Calculated properties

Q: What does DFT-PBEsol give for Mg₂Ni₃P in R3̄m, rhombohedral (cell and coordinates from the r²SCAN meta-GGA)?
A: The Sharvin conductance per unit area through the (0001) plane is 1.01 ×10¹⁵ S/m², the Sharvin conductance per unit area through the (101̄0) plane is 0.551 ×10¹⁵ S/m², the Sharvin conductance per unit area through the (112̄0) plane is 0.542 ×10¹⁵ S/m² and the Sharvin conductance per unit area through the (101̄1) plane is 0.601 ×10¹⁵ S/m².

Task: estimate the r2SCAN + spin-orbit coupling result for AlB2-type MgB2 in P6/mmm (remark: not checked against measurements).
Answer: Sharvin conductance per unit area through the (0001) plane 0.688 ×10¹⁵ S/m², Sharvin conductance per unit area through the (101̄0) plane 0.840 ×10¹⁵ S/m², Sharvin conductance per unit area through the (112̄0) plane 0.843 ×10¹⁵ S/m², Sharvin conductance per unit area through the (101̄1) plane 0.806 ×10¹⁵ S/m² and mean ballistic G/A, averaged over all planes 0.810 ×10¹⁵ S/m²

Task: estimate the hybrid DFT (HSE06) result for YReB4 in Pbam (r2SCAN structure, axes c < a < b).
Answer: Sharvin conductance per unit area through the (001) plane 0.194 ×10¹⁵ S/m², Sharvin conductance per unit area through the (100) plane 0.245 ×10¹⁵ S/m², Sharvin conductance per unit area through the (010) plane 0.154 ×10¹⁵ S/m², Sharvin conductance per unit area through the (110) plane 0.230 ×10¹⁵ S/m², Sharvin conductance per unit area through the (101) plane 0.217 ×10¹⁵ S/m² and Sharvin conductance per unit area through the (011) plane 0.195 ×10¹⁵ S/m²

Task: estimate the LAK result for SrNb₄O₆ in P4/mmm, tetragonal (cell and coordinates from the r²SCAN meta-GGA).
Answer: Sharvin conductance per unit area through the (001) plane 0.0339 ×10¹⁵ S/m², Sharvin conductance per unit area through the (100) plane 0.345 ×10¹⁵ S/m², Sharvin conductance per unit area through the (110) plane 0.345 ×10¹⁵ S/m², Sharvin conductance per unit area through the (101) plane 0.334 ×10¹⁵ S/m² and Sharvin conductance per unit area through the (111) plane 0.340 ×10¹⁵ S/m²

Q: What does r2SCAN + spin-orbit coupling give for Zr₅CuSb₃ in P6₃/mcm, hexagonal (cell and coordinates from the r²SCAN meta-GGA)?
A: The Sharvin conductance per unit area through the (0001) plane is 0.464 ×10¹⁵ S/m², the Sharvin conductance per unit area through the (101̄0) plane is 0.206 ×10¹⁵ S/m², the Sharvin conductance per unit area through the (112̄0) plane is 0.211 ×10¹⁵ S/m² and the Sharvin conductance per unit area through the (101̄1) plane is 0.395 ×10¹⁵ S/m².

Task: estimate the hybrid DFT (HSE06) result for Ti₂Ag in I4/mmm, tetragonal (cell and coordinates from the r²SCAN meta-GGA).
Answer: Sharvin conductance per unit area through the (001) plane 0.562 ×10¹⁵ S/m², Sharvin conductance per unit area through the (100) plane 0.406 ×10¹⁵ S/m², Sharvin conductance per unit area through the (110) plane 0.430 ×10¹⁵ S/m², Sharvin conductance per unit area through the (101) plane 0.420 ×10¹⁵ S/m² and Sharvin conductance per unit area through the (111) plane 0.443 ×10¹⁵ S/m²

Q: What does DFT-PBEsol give for AuTe₂I in Pmma, orthorhombic (r²SCAN geometry, b < c < a setting) (remark: without dispersion, so weakly bound layers or chains may lie too far apart; its Fermi surface is small, so slight doping could change this greatly)?
A: The Sharvin conductance per unit area through the (111) plane is 0.0519 ×10¹⁵ S/m².

Task: estimate the hybrid DFT (HSE06) result for HfGa in Pbcm, orthorhombic (structure relaxed with r2SCAN, axes chosen so that a > b > c).
Answer: Sharvin conductance per unit area through the (111) plane 0.282 ×10¹⁵ S/m²

Task: estimate the DFT (r2SCAN) result for LaNiSi₂ in Cmcm, orthorhombic (relaxed using the r2SCAN functional, c the shortest axis and b the longest).
Answer: Sharvin conductance per unit area through the (001) plane 0.595 ×10¹⁵ S/m², Sharvin conductance per unit area through the (100) plane 0.502 ×10¹⁵ S/m², Sharvin conductance per unit area through the (010) plane 0.364 ×10¹⁵ S/m², Sharvin conductance per unit area through the (110) plane 0.499 ×10¹⁵ S/m², Sharvin conductance per unit area through the (101) plane 0.537 ×10¹⁵ S/m² and Sharvin conductance per unit area through the (011) plane 0.585 ×10¹⁵ S/m²

Q: What does hybrid DFT (HSE06) give for Al5W in P6322 (r2SCAN structure)?
A: The Sharvin conductance per unit area through the (0001) plane is 0.273 ×10¹⁵ S/m², the Sharvin conductance per unit area through the (101̄0) plane is 0.311 ×10¹⁵ S/m², the Sharvin conductance per unit area through the (112̄0) plane is 0.316 ×10¹⁵ S/m² and the Sharvin conductance per unit area through the (101̄1) plane is 0.298 ×10¹⁵ S/m².

Q: What does hybrid DFT (HSE06) give for TaRhGe in Pnma, orthorhombic (geometry optimized at the r²SCAN level, axis convention b < a < c)?
A: The Sharvin conductance per unit area through the (111) plane is 0.112 ×10¹⁵ S/m².

Task: estimate the DFT-PBEsol result for LaGaBi₂ in P6/mmm, hexagonal (cell and coordinates from the r²SCAN meta-GGA) (remark: without dispersion, so weakly bound layers or chains may lie too far apart).
Answer: Sharvin conductance per unit area through the (0001) plane 0.325 ×10¹⁵ S/m², Sharvin conductance per unit area through the (101̄0) plane 0.178 ×10¹⁵ S/m², Sharvin conductance per unit area through the (112̄0) plane 0.178 ×10¹⁵ S/m² and Sharvin conductance per unit area through the (101̄1) plane 0.309 ×10¹⁵ S/m²

Q: What does hybrid DFT (HSE06) give for La3Ru8B6 in Fmmm (r2SCAN structure, axes a < b < c)?
A: The Sharvin conductance per unit area through the (111) plane is 0.453 ×10¹⁵ S/m².

Task: estimate the hybrid DFT (HSE06) result for L10 CuAu in P4/mmm (remark: not checked against measurements; the lattice has imaginary phonons at 295 K in one or more functionals).
Answer: Sharvin conductance per unit area through the (001) plane 0.851 ×10¹⁵ S/m², Sharvin conductance per unit area through the (100) plane 0.969 ×10¹⁵ S/m², Sharvin conductance per unit area through the (110) plane 0.916 ×10¹⁵ S/m², Sharvin conductance per unit area through the (101) plane 0.902 ×10¹⁵ S/m², Sharvin conductance per unit area through the (111) plane 0.941 ×10¹⁵ S/m² and mean ballistic G/A, averaged over all planes 0.920 ×10¹⁵ S/m²

Task: estimate the DFT-PBEsol result for CaAl₂Ge₂ in P3̄m1, trigonal (cell and coordinates from the r²SCAN meta-GGA).
Answer: Sharvin conductance per unit area through the (0001) plane 0.0764 ×10¹⁵ S/m², Sharvin conductance per unit area through the (101̄0) plane 0.120 ×10¹⁵ S/m², Sharvin conductance per unit area through the (112̄0) plane 0.122 ×10¹⁵ S/m² and Sharvin conductance per unit area through the (101̄1) plane 0.113 ×10¹⁵ S/m²

Q: What does TASK give for fluorite-type PtAl₂ in Fm3̄m, cubic (remark: not checked against measurements)?
A: The Sharvin conductance per unit area through the (001) plane is 0.919 ×10¹⁵ S/m², the Sharvin conductance per unit area through the (110) plane is 0.897 ×10¹⁵ S/m², the Sharvin conductance per unit area through the (111) plane is 0.924 ×10¹⁵ S/m² and the mean ballistic G/A, averaged over all planes is 0.913 ×10¹⁵ S/m².

Q: What does hybrid DFT (HSE06) give for YB₂C₂ in P4/mbm, tetragonal (cell and coordinates from the r²SCAN meta-GGA)?
A: The Sharvin conductance per unit area through the (001) plane is 0.545 ×10¹⁵ S/m², the Sharvin conductance per unit area through the (100) plane is 0.498 ×10¹⁵ S/m², the Sharvin conductance per unit area through the (110) plane is 0.502 ×10¹⁵ S/m², the Sharvin conductance per unit area through the (101) plane is 0.507 ×10¹⁵ S/m² and the Sharvin conductance per unit area through the (111) plane is 0.511 ×10¹⁵ S/m².

Task: estimate the hybrid DFT (HSE06) result for ScCu₂Si₂ in I4/mmm, tetragonal (remark: not checked against measurements).
Answer: Sharvin conductance per unit area through the (001) plane 0.385 ×10¹⁵ S/m², Sharvin conductance per unit area through the (100) plane 0.416 ×10¹⁵ S/m², Sharvin conductance per unit area through the (110) plane 0.403 ×10¹⁵ S/m², Sharvin conductance per unit area through the (101) plane 0.414 ×10¹⁵ S/m², Sharvin conductance per unit area through the (111) plane 0.401 ×10¹⁵ S/m² and mean ballistic G/A, averaged over all planes 0.407 ×10¹⁵ S/m²

Task: estimate the r2SCAN + spin-orbit coupling result for Ca₂Zn₃Sn₆ in Cmcm, orthorhombic (relaxed using the r2SCAN functional, c the shortest axis and b the longest).
Answer: Sharvin conductance per unit area through the (001) plane 0.199 ×10¹⁵ S/m², Sharvin conductance per unit area through the (100) plane 0.191 ×10¹⁵ S/m², Sharvin conductance per unit area through the (010) plane 0.123 ×10¹⁵ S/m², Sharvin conductance per unit area through the (110) plane 0.190 ×10¹⁵ S/m², Sharvin conductance per unit area through the (101) plane 0.195 ×10¹⁵ S/m² and Sharvin conductance per unit area through the (011) plane 0.196 ×10¹⁵ S/m²

Q: What does LAK give for CaIn₂ in P6₃/mmc, hexagonal (cell and coordinates from the r²SCAN meta-GGA)?
A: The Sharvin conductance per unit area through the (0001) plane is 0.0670 ×10¹⁵ S/m², the Sharvin conductance per unit area through the (101̄0) plane is 0.111 ×10¹⁵ S/m², the Sharvin conductance per unit area through the (112̄0) plane is 0.112 ×10¹⁵ S/m² and the Sharvin conductance per unit area through the (101̄1) plane is 0.104 ×10¹⁵ S/m².

Q: What does DFT (r2SCAN) give for LuRu3B2 in P6/mmm (remark: not checked against measurements; the lattice has imaginary phonons at 295 K in one or more functionals)?
A: The Sharvin conductance per unit area through the (0001) plane is 0.788 ×10¹⁵ S/m², the Sharvin conductance per unit area through the (101̄0) plane is 0.582 ×10¹⁵ S/m², the Sharvin conductance per unit area through the (112̄0) plane is 0.583 ×10¹⁵ S/m², the Sharvin conductance per unit area through the (101̄1) plane is 0.746 ×10¹⁵ S/m² and the mean ballistic G/A, averaged over all planes is 0.672 ×10¹⁵ S/m².

Q: What does DFT (r2SCAN) give for La₅Pb₃P in P6₃/mcm, hexagonal (cell and coordinates from the r²SCAN meta-GGA) (remark: its Fermi surface is small, so slight doping could change this greatly)?
A: The Sharvin conductance per unit area through the (0001) plane is 0.0276 ×10¹⁵ S/m², the Sharvin conductance per unit area through the (101̄0) plane is 0.0236 ×10¹⁵ S/m², the Sharvin conductance per unit area through the (112̄0) plane is 0.0238 ×10¹⁵ S/m² and the Sharvin conductance per unit area through the (101̄1) plane is 0.0264 ×10¹⁵ S/m².

Task: estimate the hybrid DFT (HSE06) result for LuPdGa₂ in Cmcm, orthorhombic (geometry optimized at the r²SCAN level, axis convention a < c < b).
Answer: Sharvin conductance per unit area through the (001) plane 0.477 ×10¹⁵ S/m², Sharvin conductance per unit area through the (100) plane 0.528 ×10¹⁵ S/m², Sharvin conductance per unit area through the (010) plane 0.443 ×10¹⁵ S/m², Sharvin conductance per unit area through the (110) plane 0.513 ×10¹⁵ S/m², Sharvin conductance per unit area through the (101) plane 0.523 ×10¹⁵ S/m² and Sharvin conductance per unit area through the (011) plane 0.490 ×10¹⁵ S/m²

Task: estimate the DFT-PBEsol result for ScCoB4 in Pbam (r2SCAN structure, axes c < a < b).
Answer: Sharvin conductance per unit area through the (001) plane 0.408 ×10¹⁵ S/m², Sharvin conductance per unit area through the (100) plane 0.407 ×10¹⁵ S/m², Sharvin conductance per unit area through the (010) plane 0.409 ×10¹⁵ S/m², Sharvin conductance per unit area through the (110) plane 0.417 ×10¹⁵ S/m², Sharvin conductance per unit area through the (101) plane 0.409 ×10¹⁵ S/m² and Sharvin conductance per unit area through the (011) plane 0.405 ×10¹⁵ S/m²

Q: What does LAK give for SrSn in Cmcm, orthorhombic (relaxed using the r2SCAN functional, c the shortest axis and b the longest)?
A: The Sharvin conductance per unit area through the (111) plane is 0.192 ×10¹⁵ S/m².

Q: What does DFT-PBEsol give for Mg₅In₂ in Ibam, orthorhombic (relaxed using the r2SCAN functional, c the shortest axis and b the longest)?
A: The Sharvin conductance per unit area through the (001) plane is 0.477 ×10¹⁵ S/m², the Sharvin conductance per unit area through the (100) plane is 0.489 ×10¹⁵ S/m², the Sharvin conductance per unit area through the (010) plane is 0.534 ×10¹⁵ S/m², the Sharvin conductance per unit area through the (110) plane is 0.508 ×10¹⁵ S/m², the Sharvin conductance per unit area through the (101) plane is 0.498 ×10¹⁵ S/m² and the Sharvin conductance per unit area through the (011) plane is 0.485 ×10¹⁵ S/m².

Task: estimate the DFT-PBEsol result for YRhGe in Pnma, orthorhombic (geometry optimized at the r²SCAN level, axis convention b < a < c).
Answer: Sharvin conductance per unit area through the (001) plane 0.280 ×10¹⁵ S/m², Sharvin conductance per unit area through the (100) plane 0.296 ×10¹⁵ S/m², Sharvin conductance per unit area through the (010) plane 0.391 ×10¹⁵ S/m², Sharvin conductance per unit area through the (110) plane 0.371 ×10¹⁵ S/m², Sharvin conductance per unit area through the (101) plane 0.304 ×10¹⁵ S/m² and Sharvin conductance per unit area through the (011) plane 0.389 ×10¹⁵ S/m²

Q: What does r2SCAN + spin-orbit coupling give for LuPd₂Si₂ in I4/mmm, tetragonal (cell and coordinates from the r²SCAN meta-GGA)?
A: The Sharvin conductance per unit area through the (001) plane is 0.831 ×10¹⁵ S/m², the Sharvin conductance per unit area through the (100) plane is 0.578 ×10¹⁵ S/m², the Sharvin conductance per unit area through the (110) plane is 0.555 ×10¹⁵ S/m², the Sharvin conductance per unit area through the (101) plane is 0.632 ×10¹⁵ S/m² and the Sharvin conductance per unit area through the (111) plane is 0.578 ×10¹⁵ S/m².

Q: What does RPBE give for C54 TiGe2 in Fddd (with a the shortest axis and c the longest) (remark: not checked against measurements)?
A: The Sharvin conductance per unit area through the (111) plane is 0.530 ×10¹⁵ S/m² and the mean ballistic G/A, averaged over all planes is 0.518 ×10¹⁵ S/m².

Q: What does hybrid DFT (HSE06) give for YCoC₂ in Amm2, orthorhombic (relaxed using the r2SCAN functional, a the shortest axis and c the longest)?
A: The Sharvin conductance per unit area through the (111) plane is 0.178 ×10¹⁵ S/m².

Task: estimate the r2SCAN + spin-orbit coupling result for hcp Cs (cell and coordinates from the r²SCAN meta-GGA).
Answer: Sharvin conductance per unit area through the (0001) plane 0.235 ×10¹⁵ S/m², Sharvin conductance per unit area through the (101̄0) plane 0.233 ×10¹⁵ S/m², Sharvin conductance per unit area through the (112̄0) plane 0.239 ×10¹⁵ S/m² and Sharvin conductance per unit area through the (101̄1) plane 0.233 ×10¹⁵ S/m²

Q: What does DFT-PBEsol give for C14 WBe₂ in P6₃/mmc, hexagonal (cell and coordinates from the r²SCAN meta-GGA)?
A: The Sharvin conductance per unit area through the (0001) plane is 0.523 ×10¹⁵ S/m², the Sharvin conductance per unit area through the (101̄0) plane is 0.397 ×10¹⁵ S/m², the Sharvin conductance per unit area through the (112̄0) plane is 0.403 ×10¹⁵ S/m² and the Sharvin conductance per unit area through the (101̄1) plane is 0.431 ×10¹⁵ S/m².